| formula | space group | method | calculated electronic band gap [eV] |
|---|---|---|---|
| LiBa4Bi3O12 | Im-3m | WC | 0.43 |
| Ba2MnP2O8 | C2/m | hybrid DFT (HSE06) | 3.55 |